Calculated properties

monoclinic ZrO₂ (space group P2₁/c, no. 14), Be_Zr, net spin 1 μB at charge -1 and 0 μB at charge -2 by HISS (remark: it has rearranged away from the named sites; one charge is never the lowest (negative U); such values missed their lab check) -> E_em for electron capture at q = -1 (vertical, if radiative) 3.10 eV, optical ionization energy (vertical) for electron detrapping from charge -2 6.04 eV
beta-Ga₂O₃, Vac_O-Ca_Ga pair, on the Ga site with 6 O neighbours at a mean 2.00 Å and the O site with 3 Ga neighbours at a mean 1.87 Å, net spin 1 μB at charge 0 and 0 μB at charge -1, in a metastable form at charge 0 by HISS (remark: one charge is never the lowest (negative U); the host also self-traps holes; such values missed their lab check) -> vertical emission energy for radiative hole capture at charge state -1 1.42 eV, Franck-Condon photoionization energy for hole release from charge 0 4.57 eV